At the GGA-PBEsol level, indium scandium aluminum nitride (InSc₂AlN₄) (P4̄m2, #115) shows a static permittivity of 12.
At the GGA-PBEsol level, SnSi3O8 (Cmmm) shows a static permittivity of 14.
According to LDA, Al₂PAs (P3m1, #156) (+1% uniaxial deformation along [112̄0]) has a static permittivity of 11.
At the GGA-PBEsol level, Sr₂H₂ClBr (P4mm, #99) (P = 8 GPa) shows a static permittivity of 7.